Computed values

Within r2SCAN, ScNiRuP2 (I-4m2) is found to have a Sc 3d PDOS at EF (states/eV/Sc atom) of 0.62, a Ni 3d PDOS at EF (states/eV/Ni atom) of 0.75, a Ru 4d PDOS at EF (states/eV/Ru atom) of 0.88 and a P 3p PDOS at EF (states/eV/P atom) of 0.22.

Within r2SCAN shifted to the HSE06 gap, calcium nitride chloride (R-3m) is found to have a refractive index extrapolated to infinite wavelength of 2.04, an ε_inf of 4.15, a RI at 589 nm of 2.12, a Δn (long-wavelength limit) of 0.010, a birefringence (λ = 589 nm) of 0.007 and a νd of 17.

NiPt2 (Immm) was studied in r2SCAN, where its 3d orbital population per Ni atom (occupied states) equals 8.7, its barycentre of the filled part of the Ni 3d band referenced to the Fermi energy equals -2.11 eV, its 5d orbital population per Pt atom (occupied states) equals 9.0 and its barycentre of the filled part of the Pt 5d band referenced to the Fermi energy equals -3.60 eV.

ScPd5Sn (P4/mmm) was studied in r2SCAN, where its wavelength at the reflectance minimum equals 460 nm and its dip reflectivity R_dip equals 56 %.